Within PBE+D3(BJ), a neutral Al antisite on the In site in tetragonal Al2GaInN4 in P-42m (32-atom supercell, elemental reference states) (remark: doubtful: it includes the strain energy of another functional's geometry) is found to have a defect formation energy of -3.1 eV.

Within MACE-MPA-0 (machine-learned potential), a neutral vacancy on the Te sublattice (next to 1 Cd and 3 Hg) in trigonal ordered Cd0.5Hg0.5Te in P3m1 (36-atom supercell, elemental reference states) is found to have a defect formation energy of 1.9 eV.

A neutral vacancy on the W sublattice (site 3 of 6) in monoclinic MoW6N7 in Cm (42-atom supercell, elemental reference states) was studied in SevenNet-0 (machine-learned potential), where its defect formation energy equals -0.5 eV.

Within rVV10, neutral O at an interstitial site in monoclinic ordered W0.5Mo0.5Te2 in P2_1/m (24-atom supercell, elemental reference states) is found to have a defect formation energy of -0.7 eV.

A neutral vacancy on the Ba sublattice in tetragonal BaS3 (barium trisulfide) in P-42_1m (supercell of 32 atoms, under sulfur-rich conditions) was studied in DFT-LDA (remark: doubtful: it includes the strain energy of another functional's geometry), where its defect formation energy equals 1.3 eV.

A neutral N vacancy (site 3 of 6) in ScGa2Al3N6 in Cm (36-atom cell, from the pure elements) was studied in DFT-LDA (remark: doubtful: it includes the strain energy of another functional's geometry), where its defect formation energy equals 5.5 eV.

A neutral vacancy on the Rh sublattice in D019 Rh3Mo in P6_3/mmc (supercell of 24 atoms, under molybdenum-rich conditions) was studied in PW91 (remark: doubtful: it includes the strain energy of another functional's geometry), where its defect formation energy equals 1.9 eV.

A neutral O vacancy (site 5 of 6) in Al3GaO6 in Cm (40-atom cell, from the pure elements) was studied in PBE+D3 (remark: doubtful: it includes the strain energy of another functional's geometry), where its defect formation energy equals 6.6 eV.

A neutral vacancy on the La sublattice in orthorhombic AuLa in Cmcm (La-rich chemical potentials, 24 atoms per supercell, biaxial ε∥ = -0.5% in (001)) was studied in DFT (PBEsol), where its defect formation energy equals 2.7 eV.

Within DFT (PBE), a neutral vacancy on the In sublattice in rhombohedral InGaZnO4 (indium gallium zinc oxide) in R3m (28-atom supercell, elemental reference states) (remark: doubtful: it includes the strain energy of another functional's geometry) is found to have a defect formation energy of 8.2 eV.

A neutral vacancy on the Ge sublattice in orthorhombic ordered Pt2Si0.5Ge0.5 in Cmmm (24-atom supercell, elemental reference states) was studied in PET-OMat-S (machine-learned potential), where its defect formation energy equals 1.8 eV.

Neutral Li at an interstitial site in C54 Al2Ru (supercell of 24 atoms, under aluminum-rich conditions) was studied in PET-OMat-S (machine-learned potential), where its defect formation energy equals 4.0 eV.

A neutral vacancy on the Na sublattice (6-fold site) in monoclinic AlNa3GeSe in Cc (24-atom supercell, elemental reference states) was studied in DFT-LDA (remark: doubtful: it includes the strain energy of another functional's geometry), where its defect formation energy equals 1.2 eV.

Within SevenNet-0 (machine-learned potential), a neutral Se self-interstitial in monoclinic HfCrCuSe4 in P2/m (28-atom supercell, elemental reference states) is found to have a defect formation energy of 1.7 eV.

Within r2SCAN meta-GGA, a neutral C vacancy (next to 4 Ge) in SiGeC2 in P-4m2 (32-atom cell, from the pure elements) is found to have a defect formation energy of 2.8 eV.

Neutral F at an interstitial site in t-elemental selenium (27-atom supercell, elemental reference states) was studied in PBE+D3(BJ) (remark: doubtful), where its defect formation energy equals -0.4 eV.